{"compound": "one Zn adatom on H-terminated Ru(0001) with H in every fcc hollow", "method": "rev-vdW-DF2", "remark": "the same calculation in r2SCAN+rVV10 missed its lab check on metal adatoms", "adsorption energy referenced to the isolated gas-phase atom (negative if bound) [eV]": -0.316}
{"compound": "a single W adatom on W(110) with Zr in a quarter of its top layer", "method": "r²SCAN+rVV10", "remark": "this method missed its lab check on metal adatoms; the added element's arrangement is assumed", "adsorption energy referenced to the isolated gas-phase atom (negative if bound) [eV]": -6.898}
{"compound": "a single Ag adatom on Mo(110) under 3% of biaxial tension", "method": "r²SCAN+rVV10", "remark": "this method missed its lab check on metal adatoms", "adsorption energy referenced to the isolated gas-phase atom (negative if bound) [eV]": -3.066}
{"compound": "single Ir adatom on the Pt(100) surface", "method": "RPBE", "remark": "the same calculation in r2SCAN+rVV10 missed its lab check on metal adatoms; functionals disagree on its spin", "adsorption energy referenced to the isolated gas-phase atom (negative if bound) [eV]": -5.250}
{"compound": "a single Co adatom on Ir(111) under 1.5% of biaxial tension", "method": "r²SCAN+rVV10", "remark": "this method missed its lab check on metal adatoms; the program warned about an electronic state", "adsorption energy referenced to the isolated gas-phase atom (negative if bound) [eV]": -4.177}
{"compound": "single B adatom on the Hf(0001) surface", "method": "r²SCAN+rVV10", "remark": "not checked against measurements; the slab's magnetism may be an artefact", "adsorption energy referenced to the isolated gas-phase atom (negative if bound) [eV]": -5.770}
{"compound": "a single Co adatom on Ta(110) with Pt in a quarter of its top layer", "method": "RPBE", "remark": "the same calculation in r2SCAN+rVV10 missed its lab check on metal adatoms; the added element's arrangement is assumed", "adsorption energy referenced to the isolated gas-phase atom (negative if bound) [eV]": -3.990}
{"compound": "isolated Pd atom on a single MoTe2 layer", "method": "HSE06+D3(BJ)//r²SCAN+rVV10", "remark": "the same calculation in r2SCAN+rVV10 missed its lab check on metal adatoms", "adsorption energy referenced to the isolated gas-phase atom (negative if bound) [eV]": -2.656}